First-principles data

DFT-r2SCAN predicts that AgBiSe4Si (I-4, tetragonal) (remark: doubtful: the cell is unstable against strain in DFT) has an elastic stiffness constant C11 of 44.14 GPa, an elastic stiffness constant C12 of 30.42 GPa, an elastic stiffness constant C13 of 21.20 GPa, an elastic stiffness constant C33 of 33.40 GPa and an elastic stiffness constant C44 of -8.38 GPa.
PET-OMat-S (machine-learned potential) gives FeNi2Sb (Fm-3m, cubic) (remark: not the ground state) an elastic stiffness constant C11 of 111.4 GPa, an elastic stiffness constant C12 of 123.5 GPa and an elastic stiffness constant C44 of 42.87 GPa.
DFT-PBEsol gives C6N6PtRb2 (P-31m, trigonal) (on the lattice of K2PtC6N6) an elastic stiffness constant C11 of 9.77 GPa, an elastic stiffness constant C12 of 25.35 GPa, an elastic stiffness constant C13 of 19.60 GPa, an elastic stiffness constant C33 of 23.50 GPa and an elastic stiffness constant C44 of 9.41 GPa.
SevenNet-0 (machine-learned potential) predicts that Fe5GaSn2 (P4/mmm, tetragonal) has an elastic stiffness constant C11 of 138.9 GPa, an elastic stiffness constant C12 of 148.0 GPa, an elastic stiffness constant C13 of 131.6 GPa, an elastic stiffness constant C33 of 147.1 GPa and an elastic stiffness constant C44 of 65.16 GPa.
PET-OMat-S (machine-learned potential) predicts that Ba4Br10Ge (I4/m, tetragonal) has an elastic stiffness constant C11 of 43.38 GPa, an elastic stiffness constant C12 of 18.20 GPa, an elastic stiffness constant C13 of 14.80 GPa, an elastic stiffness constant C33 of 48.02 GPa and an elastic stiffness constant C44 of -5.57 GPa.
PET-OMat-S (machine-learned potential) predicts that C2GePb2Sn (I-4m2, tetragonal) has an elastic stiffness constant C11 of 91.13 GPa, an elastic stiffness constant C12 of 34.18 GPa, an elastic stiffness constant C13 of 52.53 GPa, an elastic stiffness constant C33 of 82.34 GPa and an elastic stiffness constant C44 of -9.40 GPa.
SevenNet-l3i5 (machine-learned potential) gives Al2CoSn (P6_3/mmc, hexagonal) an elastic stiffness constant C11 of -131.3 GPa, an elastic stiffness constant C12 of 382.4 GPa, an elastic stiffness constant C13 of 69.48 GPa, an elastic stiffness constant C33 of 140.3 GPa and an elastic stiffness constant C44 of 3.06 GPa.
PET-OMAD-S (machine-learned potential) gives Cu2AuAl (P4/mmm) (on the lattice of Pd2AuAl) an elastic stiffness constant C11 of 121.2 GPa, an elastic stiffness constant C12 of 73.86 GPa, an elastic stiffness constant C13 of 88.97 GPa, an elastic stiffness constant C33 of 74.82 GPa and an elastic stiffness constant C44 of 45.76 GPa.
PET-OMat-S (machine-learned potential) predicts that Cr3MnTe4 (P-42m, tetragonal) has an elastic stiffness constant C11 of 8.88 GPa, an elastic stiffness constant C12 of 13.85 GPa, an elastic stiffness constant C13 of 7.85 GPa, an elastic stiffness constant C33 of 27.42 GPa and an elastic stiffness constant C44 of 0.55 GPa.
HISS gives AgRhSnTi (F-43m, cubic) (remark: doubtful: the cell is unstable against strain in DFT) an elastic stiffness constant C11 of 160.5 GPa, an elastic stiffness constant C12 of 172.0 GPa and an elastic stiffness constant C44 of 53.04 GPa.
PET-OMat-S (machine-learned potential) predicts that GeNbW (P4/nmm, tetragonal) has an elastic stiffness constant C11 of 207.3 GPa, an elastic stiffness constant C12 of 266.7 GPa, an elastic stiffness constant C13 of 117.0 GPa, an elastic stiffness constant C33 of 352.3 GPa and an elastic stiffness constant C44 of 60.36 GPa.
PET-OMat-S (machine-learned potential) predicts that La4SnSiGe4 (P4/m) has an elastic stiffness constant C11 of 45.43 GPa, an elastic stiffness constant C12 of 65.55 GPa, an elastic stiffness constant C13 of 50.99 GPa, an elastic stiffness constant C33 of 110.8 GPa and an elastic stiffness constant C44 of 38.63 GPa.
MACE-MPA-0 (machine-learned potential) gives Br3CsCu (I4/mmm, tetragonal) an elastic stiffness constant C11 of 22.26 GPa, an elastic stiffness constant C12 of 10.04 GPa, an elastic stiffness constant C13 of 4.68 GPa, an elastic stiffness constant C33 of 20.94 GPa and an elastic stiffness constant C44 of 6.41 GPa.
SevenNet-0 (machine-learned potential) gives PdNi6Au3Sn2 (P-3m1) an elastic stiffness constant C11 of 215.7 GPa, an elastic stiffness constant C12 of 157.2 GPa, an elastic stiffness constant C13 of 134.0 GPa, an elastic stiffness constant C33 of 218.2 GPa and an elastic stiffness constant C44 of 14.64 GPa.
PET-OMAD-S+D3(BJ) (machine-learned potential) gives GeInNaS4 (I-4, tetragonal) an elastic stiffness constant C11 of 41.61 GPa, an elastic stiffness constant C12 of 14.63 GPa, an elastic stiffness constant C13 of 14.33 GPa, an elastic stiffness constant C33 of 30.43 GPa and an elastic stiffness constant C44 of 13.64 GPa.
PET-OMat-S (machine-learned potential) predicts that VAl2 (I4/mmm) (remark: not the ground state) has an elastic stiffness constant C11 of 89.28 GPa, an elastic stiffness constant C12 of 154.7 GPa, an elastic stiffness constant C13 of 101.6 GPa, an elastic stiffness constant C33 of 151.0 GPa and an elastic stiffness constant C44 of 108.5 GPa.
MACE-MPA-0 (machine-learned potential) gives Na3AuS2 (R32) (remark: doubtful: the cell is unstable against strain in DFT) an elastic stiffness constant C11 of 33.32 GPa, an elastic stiffness constant C12 of 24.45 GPa, an elastic stiffness constant C13 of 18.99 GPa, an elastic stiffness constant C33 of 36.91 GPa and an elastic stiffness constant C44 of -1.50 GPa.
PET-OMAD-S (machine-learned potential) gives AuSb2 (Fm-3m) (on the lattice of AuAl2) an elastic stiffness constant C11 of 392.5 GPa, an elastic stiffness constant C12 of 312.1 GPa and an elastic stiffness constant C44 of -1.74 GPa.
DFT-r2SCAN predicts that Ga2LaPt2 (P4/nmm, tetragonal) (remark: doubtful: the cell is unstable against strain in DFT) has an elastic stiffness constant C11 of 149.8 GPa, an elastic stiffness constant C12 of 86.62 GPa, an elastic stiffness constant C13 of 130.6 GPa, an elastic stiffness constant C33 of 153.4 GPa and an elastic stiffness constant C44 of 43.15 GPa.
MACE-MPA-0 (machine-learned potential) gives Ge2Sb2Sr (R-3m, rhombohedral) an elastic stiffness constant C11 of 58.36 GPa, an elastic stiffness constant C12 of 24.95 GPa, an elastic stiffness constant C13 of 23.62 GPa, an elastic stiffness constant C33 of 58.11 GPa and an elastic stiffness constant C44 of -10.70 GPa.
DFT-PBEsol gives PtTa (Pm-3m, cubic) (remark: doubtful: the cell is unstable against strain in DFT) an elastic stiffness constant C11 of 126.7 GPa, an elastic stiffness constant C12 of 318.7 GPa and an elastic stiffness constant C44 of 37.85 GPa.
AM05 predicts that O6Pb2WZn (Fm-3m, cubic) has an elastic stiffness constant C11 of 214.5 GPa, an elastic stiffness constant C12 of 123.7 GPa and an elastic stiffness constant C44 of -10.97 GPa.
PET-MAD-S 1.6 (machine-learned potential) gives AlBaCuH6 (F-43m, cubic) an elastic stiffness constant C11 of 22.20 GPa, an elastic stiffness constant C12 of 71.11 GPa and an elastic stiffness constant C44 of 5.86 GPa.
PET-MAD-S 1.6 (machine-learned potential) predicts that CO2V6 (P-31m, trigonal) has an elastic stiffness constant C11 of 289.8 GPa, an elastic stiffness constant C12 of 233.0 GPa, an elastic stiffness constant C13 of 213.4 GPa, an elastic stiffness constant C33 of 307.8 GPa and an elastic stiffness constant C44 of 45.96 GPa.